Simulation summary

bare W(110) surface, MoOCl4 adsorbed on a full inhibitor layer of butylphosphonic acid (bound by BuPO3H2 → PC4H10O3* + ½ H2; 5.4 per nm²), 1.48 nm² periodic slab model by r2SCAN+rVV10 (remark: the adsorbed precursor is ionized, so this holds only at about one per cell) => shortest distance from the molecule's Cl to an inhibitor's H 2.55 angstrom, h(Mo) of the precursor above the uppermost heavy atom of the unperturbed layer 0.7 angstrom, total Bader charge of the adsorbed molecule -0.88 e